| formula | symmetry | case | method | remark | result |
|---|---|---|---|---|---|
| La4Te2SeS | P2/m | - | HSE06 | - | density of states within about 0.4 eV of the Fermi level 0.366 states/eV per atom; shear modulus (Hill average) 33.18 GPa; Young's modulus (Hill average) 85.40 GPa; Poisson's ratio (Hill average) 0.287; longitudinal speed of sound in a polycrystal 4.179 km/s; transverse speed of sound in a polycrystal 2.284 km/s |
| (110)-oriented Pt8Sb surface | I4/mmm, tetragonal | film thickness 11.9 Å | SCAN+rVV10 | - | density of states within about 0.2 eV of the Fermi level 1.061 states/eV per atom |
| Pd3PtGe2 | C2/c | (001) surface, 3.8 Å film | r²SCAN | - | theoretical band gap 0.00 eV |
| CuInTe2 | I-42d | Bi substituting for Te, 1 in 16 | SOGGA11 | doubtful | net spin moment of the cell 0.020 μB; largest spin moment on one atom 0.002 μB |
| Lu2BiO2 | I4/mmm | - | PBEsol | - | bulk modulus 79 GPa |
| MoAl5 | P6322, hexagonal | Nb-for-Al substitution (NbAl) (site 2 of 3), substitution level 1/40 | HSE06 | - | density of states within about 0.4 eV of the Fermi level 0.189 states/eV per atom |
| InGaS2Se | Cm, monoclinic | - | TM | - | electron effective mass 0.20 m_e |
| CaGeSeO6 | P312, trigonal | - | r2SCAN+D3(BJ) | doubtful | hole mass (harmonic mean over directions) 5.449 m_e |
| V5Cr4 | I4/mmm, tetragonal | - | MACE-MPA-0 (machine-learned potential) | without LO-TO splitting | highest zone-center phonon 314 cm-1 |
| (110)-oriented MnPt3Cu surface | Cmcm, orthorhombic | film thickness 7.6 Å | r2SCAN+rVV10 | not the ground state | density of states within about 0.2 eV of the Fermi level 0.633 states/eV per atom; spin polarisation near the Fermi level 10.06 %; largest spin moment on one atom 4.329 μB |
| Zr3Ta2C5 | C2/m, monoclinic | - | MACE-MPA-0 (machine-learned potential) | - | formation energy -0.83 eV/atom |
| (10-10)-oriented Sc2HfZn6 surface | P6/mmm, hexagonal | film thickness 19.3 Å | PBEsol | - | surface energy 1.66 J/m2 |
| L12 Mn3Sb | Pm-3m | (111) surface, 6.5 Å film | HSE06 | - | magnetic moment 3.07 μB/atom |
| ScAuAg | - | thin film exposing the (110) face, thickness ≈ 7 Å, Pd substituted for the outermost Ag | HSE06 | doubtful | density of states within about 0.2 eV of the Fermi level 0.426 states/eV per atom |
| MgIn4Ga4 | I4/mmm | - | HSE06 | - | theoretical band gap 0.00 eV |
| Mg2ScPd | F-43m | (110) surface, 9.4 Å film | LDA | - | density of states within about 0.2 eV of the Fermi level 0.829 states/eV per atom |
| Pb4O2SBr2 | C2/m, monoclinic | - | mBEEF | doubtful: it includes the strain energy of another functional's geometry | formation energy -1.08 eV/atom |
| Pt3Ag4 | R3, rhombohedral | neutral interstitial N (N_i), simulation box of 28 atoms | r²SCAN | - | largest shift of a host atom 0.163 Å |
| (010)-oriented Sr2SbSnP surface | P21/m, monoclinic | film thickness 13.2 Å | PBEsol | - | theoretical smallest direct gap 0.525 eV |
| (010)-oriented NbPdSi surface | Pnma, orthorhombic | film thickness 9.4 Å | HSE12s | doubtful: it includes the strain energy of another functional's geometry | surface energy 2.53 J/m2 |
| Ba7BiSb2O2 | I4/mmm, tetragonal | neutral Sb vacancy (VSb), 24-atom host supercell, chemical potentials taken from the elemental phases | r²SCAN | - | formation energy 4.39 eV |
| (100)-oriented ScRhSi3 surface | Cmmm, orthorhombic | film thickness 5.9 Å | PBEsol | - | work function 4.65 eV |
| TiTa5 | P21/m | Mo substituting for Ti, 1 in 4 | PET-OMat-S (machine-learned potential) | - | substitution energy -0.51 eV |
| Ba2PI | R-3m, rhombohedral | - | MACE-MPA-0 (machine-learned potential) | without LO-TO splitting | highest zone-center phonon 180 cm-1 |
| BaPtAuBiSb | P21/m | - | PBEsol | - | formation energy -0.70 eV/atom |
| La2Pd2Sn | - | thin film exposing the (100) face, film thickness ~12 Å, plane indexed on the ordered lattice | v2-sregTM | - | density of states within about 0.2 eV of the Fermi level 0.555 states/eV per atom |
| Cu2AlTeSe2 | Cmc21, orthorhombic | - | PBEsol | - | density of states within about 0.4 eV of the Fermi level 0.504 states/eV per atom; shear modulus (Hill average) 20.06 GPa; Young's modulus (Hill average) 54.82 GPa; Poisson's ratio (Hill average) 0.367; longitudinal speed of sound in a polycrystal 4.191 km/s; transverse speed of sound in a polycrystal 1.923 km/s |
| Cu2HgSiTe3S | Cm, monoclinic | - | LDA | doubtful: it includes the strain energy of another functional's geometry | energy of mixing from Cu2HgSiTe4 and Cu2HgSiS4 in the I-42m structure 24.71 meV/atom |
| (110)-oriented NbCu2Zn3 surface | P4/mmm, tetragonal | film thickness 6.0 Å | r2SCAN+SOC | doubtful: it includes the strain energy of another functional's geometry | surface energy 1.74 J/m2 |
| (100)-oriented Sr2CuCrO3S surface | P4/nmm, tetragonal | film thickness 9.7 Å | sX-LDA | - | ionization potential 4.18 eV |
| Ti2C | P-3m1, trigonal | neutral Ti self-interstitial (Ti_i), Ti-rich limit, 27-atom supercell | r2SCAN+rVV10 | - | formation energy 3.96 eV |
| CaRhSi | P4/nmm | (101) surface, 14.0 Å film | HISS | - | theoretical band gap 0.00 eV |